We ran ωB97X-D3(BJ) on gaseous La(NH2)(NMe2)2⁺ (doublet, cation of: amidobis(dimethylamido)lanthanum) and found that its shortest La–N bond length (central atom to ligand) is 2.211 Å, its maximum La–N distance (central atom to ligand) is 2.586 Å, its N-La-N bond angle (min.) is 92 degrees and its widest N–La–N angle is 111 degrees.